Computed values

compound & space group & case & theory & remark & result \\
\hline
gaseous ZnEt(NHtBu) & - & name: (tert-butylamido)(ethyl)zinc & PBE0-D3(BJ)//ωB97X-D3(BJ) & not checked against measurements; the ion is at best metastable & EA_ad -0.25 eV; vertical detachment energy of the anion 0.44 eV \\
initially bare Ru(0001), after adsorbing 7.9 H per nm² & - & reaction 1/2 H2(g) → H(surface), 0.76 nm² cell & rev-vdW-DF2//r2SCAN+rVV10 & r2SCAN+rVV10 missed its lab check & average reaction energy from zero to this coverage -0.58 eV; mean ΔE_rxn from 5.3 nm⁻² up to this coverage -0.55 eV \\
XeF2 adsorbed on TiN(111), with a full layer of NH in the places of the next N & - & coverage 1.08 per nm², reacted: split into Xe (unbound) and 2 × F (on Ti), 2 Xe-F bonds opened & vdW-DF2 & an idealized termination & shortest bond from adsorbate F to surface Ti 1.88 Å \\
bare Cu(111) & - & one impact of a neutral 15 eV Ar atom, incident along the normal, aimed at a point 0.1 Å from the highest Cu atom, on a line that passes 0.10 Å from Cu at the top and 1.36 Å from Cu 2.1 Å below the top, slab at 0 K, depths below the host's highest atom, negative above it & r2SCAN molecular dynamics & one trajectory, not a mean & projectile kinetic energy at 79.2 fs 2.44 eV; projectile kinetic energy at 98 fs 2.50 eV; projectile kinetic energy at 116.7 fs 2.50 eV \\
B20 ruthenium monosilicide & - & point defect Cl_Si, with the pure elements as reservoirs & DFT-HSE06 & an unsure finite-size correction; not checked against measurements & defect formation enthalpy with the Fermi energy at midgap 4.87 eV; most stable charge state with the Fermi level at midgap 1 e; formation energy in the +1 charge state with the Fermi level at the valence band maximum 4.50 eV; formation energy in the 0 charge state with the Fermi level at the valence band maximum 4.96 eV \\
a free-standing (010) film of 2 cation layers cut from antipolar orthorhombic (Pbca) HfO2 & - & indexed on a 10.0 × 5.2 × 5.0 Å cell, bare & r2SCAN+rVV10 & not checked against measurements; the film left that phase as it relaxed, and what it became depends on the search & cation sublattice layer spacing L1–L2 (L1 at the surface, both faces averaged) 2.303 Å \\
WO₂I* dissociation to WOI* + O* at the (110) surface of tungsten & - & - & harmonic transition-state theory on RPBE//rev-vdW-DF2 & the saddle has no imaginary mode on a rigid slab & log10 of the forward rate constant in s⁻¹ at 200 °C 7.7; log10 of the forward rate constant in s⁻¹ at 300 °C 8.5; log10 of the forward rate constant in s⁻¹ at 400 °C 9.1; 300 °C reverse rate constant per site at unit coverages, log10(k/s⁻¹) -0.8 \\
ZnInGaO4 & R3m & W on In's site & r2SCAN with HSE06 band edges & a further charge may be stable & q_max (stable charge states) 3 e; lowest stable charge state q 0.00 e \\
the aqueous cleavage of the Si-O bond of Si(OH)-O at a corner of the cage Si4O6, whose other corners bear H (a cluster model of SiO2) by acid hydrolysis with H3O⁺ & - & 3 further explicit waters, etchant at 1 mol/L, associative path & r2SCAN-D4/SMD//B3LYP-D4 & this method missed its lab check; probably too high, as the hydronium must stay beside the bond & ΔG of the reactant complex vs. separated reactants (25 °C) 28.3 kJ mol⁻¹; relative Gibbs energy of TS1 (Si-O formation, 25 °C, separated reactants taken as zero) 66.5 kJ mol⁻¹; Gibbs free energy change for forming the intermediate adduct from the separated reactants at 25 °C 54.0 kJ mol⁻¹; G_rel of the second TS (Si–O bond rupture with 2 H transfers, 25 °C, isolated reactants = 0) 60.9 kJ mol⁻¹; Gibbs free energy change from the separated reactants to the product complex at 25 °C -32.7 kJ mol⁻¹ \\
bare GaN(0001)-2×2 surface with Ga adatoms & - & neutral Al atom on Ga's site, 1.05 nm² cell & RPBE//r2SCAN+rVV10 & r2SCAN+rVV10 missed its lab check & segregation energy from the fifth atomic layer to an adatom's place (negative if favourable) 2.26 eV; segregation energy from the fifth atomic layer to the top atomic layer (a site that bears an adatom) (negative if favourable) 0.61 eV; segregation energy from the fifth atomic layer to the top atomic layer (a threefold site) (negative if favourable) 0.39 eV; seg. energy (5th → 3rd atomic plane, negative if the 3rd is preferred) -0.09 eV \\
amorphous ternary oxide containing indium and gallium in a mole ratio of 1 to 2 & - & O atom (bonded to 2 In and 1 Ga at 1.83 to 2.09 Å), defect-free, quenched sample 2 & HSE06 on r2SCAN geometries & such values missed their lab check; a learned potential made the glass & ¹⁷O quadrupolar coupling constant C_Q 4.57 MHz \\
monoclinic (P21/c) Hf0.5Zr0.5O2 with Al on 3.12% of the cation sites, Ga on 3.12% of the cation sites and compensating vacancies on 1.56% of the O sites & - & stress-free, one quasi-random Hf15Zr15AlGaO63 cell & DFT (LDA) & - & tr(ε^S)/3 (static, relative) 18.3; ε_min^S (static, smallest principal value) 15.3; middle principal static relative permittivity at fixed strain 19.1; highest principal static relative permittivity at constant strain 20.5 \\